non-crystalline InGaZnO₄ carrying 6.9 OH per nm² of surface, surface Ga atom (bonded to 4 O; 2.5 Å below the surface's top heavy atom; one of 2 alike) / PBEsol ΔSCF on r2SCAN+rVV10 geometries (remark: its lab check passed, but had no case like this; one small patch, and a learned potential made the glass; the surface is metastable, as it has a lower form; its calibration, in a metal, may not carry over) / Ga 2p3/2 XPS binding energy on the vacuum scale with single-line experimental calibration 1122.01 eV